Calculated properties

At the PBEsol level, the band of the bend of OH bonded to Si (mixed with the Si-O stretch of OH bonded to Si; motion of the slab's own bonds; the highest in wavenumber of 3 such; one mode per cell) at the reacting site after the step Ta-O-H* + HfCl4 → Ta-O-HfCl3* + HCl (earlier: TaCl5 binds at O-H and loses Cl as HCl, then H2O replaces the grafted group's Cl with OH, releasing HCl (four times)) on Q³ α-cristobalite SiO2(101) surface (4.9 SiOH nm⁻²) (cell area 1.6 nm²) (remark: such values missed their lab check in r2SCAN+rVV10; the product may have lower forms) shows a harmonic vibrational frequency of 1008 cm^-1.
At the PBEsol level, the band of the antisymmetric deformation of CH3 bonded to N (the lower in wavenumber of 2 such; 2 modes per cell) at the reacting site before the step NMe2* + H* → HNMe2 (earlier: HNMe2 dissociates at a bond to H) on bare rhodium (111) substrate (cell area 1.0 nm²) (remark: not checked against measurements) shows an out-of-plane IR intensity per cell of 0.0 km/mol.
At the r2SCAN on HSE06 geometries level, Al on Zr's site next to interstitial H in monoclinic ZrO2 (P21/c) (charge +1, spin 1/2, about C1 symmetry, nucleus: O with 3 Zr at 2.05 to 2.17 Å, 2.67 Å from the atom with the most spin) (remark: a lower, rearranged state exists) shows a ¹⁷O CQ of -0.87 MHz and an atomic spin population (Voronoi partitioning) of 0.078 electrons.
According to r2SCAN+rVV10, Sc,V-codoped polar orthorhombic HfO2 (Pca2₁) with 3.12% Sc and 3.12% V on the cation sites (zero stress, single Hf30ScVO64 SQS cell, homogeneous polarization switching with polar and spacer layers interchanged) (remark: another path to the same state is lower) has a saddle-point volume per cation site of 35.03 Å³ and a calculated VBM–CBM gap (at the transition state) of 2.46 eV.
At the LAK on r2SCAN geometries level, SnO2 (P42/mnm) with P on 2.08% of the Sn sites (5.7×10²⁰ cm⁻³) (periodic array of neutral dopants, at the undoped r2SCAN lattice, no spin-orbit coupling) (remark: the same calculation in HSE06 missed its lab check) shows an optical effective mass for E ∥ c (pure host, rigid bands, equal electron count) of 0.309 m_e and an optical effective mass for E ⊥ c (pure host, rigid bands, equal electron count) of 0.376 m_e.
At the G0W0@ωB97X-D3(BJ)//ωB97X-D3(BJ) level, gaseous RhF2(NH2) (name: amidodifluororhodium) (remark: not checked against measurements; a ground state's spin is unsure) shows an IE of occupied level 13, numbered from the top with degenerate levels merged of 14.7 eV, an IE of occupied level 14, numbered from the top with degenerate levels merged of 15.0 eV, an IE of occupied level 15, numbered from the top with degenerate levels merged of 15.6 eV, an IE of occupied level 16, numbered from the top with degenerate levels merged of 16.0 eV, an IE of occupied level 17, numbered from the top with degenerate levels merged of 16.3 eV and an IE of occupied level 18, numbered from the top with degenerate levels merged of 18.6 eV.
At the HSE06 level, O2 as a molecular interstitial in an amorphous oxide with cation composition In:Ga = 1:5 (Fermi level at the bottom of the conduction band, with O2 gas as the reference state) (remark: a learned potential made the glass; not checked against measurements, and a related check on crystals missed; without dispersion) shows a standard deviation of the formation energy across sites adjacent to voids in charge state 0 of 0.30 eV, a standard deviation of the formation energy across sites adjacent to voids in charge state -1 of 0.32 eV and a standard deviation of the formation energy across sites adjacent to voids in charge state -2 of 0.34 eV.
At the PBEsol level, the band of the skeletal bend at C bonded to O and Ru (mixed with the skeletal bend at C bonded to three C and Ru; skeletal bend at Ru bonded to six C and O; the 3rd highest in wavenumber of 3 such; one mode per cell) at the reacting site after the step Ru(dmbd)(CO)3 → Ru(dmbd)(CO)2* + CO (dmbd = 2,3-dimethylbutadiene) on (0001)-oriented α-Al2O3 with a hydroxylated surface (15.3 bridging OH sites/nm²) (cell area 1.4 nm²) (remark: not checked against measurements; the product may have lower forms; less sure, as it couples to atoms that were held) shows an out-of-plane IR intensity per cell of 0.0 km/mol.
According to rev-vdW-DF2//r2SCAN+rVV10, the reaction N(g) → N(surface) on N-adsorbed Mo(211) (θ = 2.1 N/nm², initially adsorbate-free surface) (0.97 nm² surface cell) (remark: r2SCAN+rVV10 missed its lab check; its electronic state is in doubt; r2SCAN+rVV10's magnetism here may be an artefact) has an average ΔE of reaction over the coverage range from zero to the present coverage of -6.73 eV.
According to r2SCAN+rVV10, dicobalt hexacarbonyl tert-butylacetylene adsorbed on bare rutile SnO2(110) (molecular adsorbate, areal density 0.78 nm⁻²) has a shortest bond from adsorbate O to surface Sn of 2.34 Å, a maximum adsorption-induced Co–C bond length change of -0.047 Å and a maximum adsorption-induced C–O bond length change of 0.019 Å.
At the ωB97X-D3(BJ) level, the transition state of the gas-phase protolysis SiCl(CH3)3 + HBr → SiBrCl(CH3)2 + CH4 (singlet path) shows an imaginary frequency ν‡ (absolute value) of 322 cm^-1, a length of the additional Si-H bond between the two reactants of 1.83 Å, a Si-H MBO (additional reactant–reactant bond) of 0.17 and a sum of Hirshfeld atomic charges Σq over the fragment from reactant 1 of 0.29 e.
At the rev-vdW-DF2 level, AlH(iPr-amd) adsorbed on Al-terminated NiAl(100) (iPr-amd: N,N'-diisopropylacetamidinate) (remark: this method missed its lab check) shows a formation energy ΔEf with respect to solid aluminum and gaseous CH4, NH3 and H2 of 3.54 eV.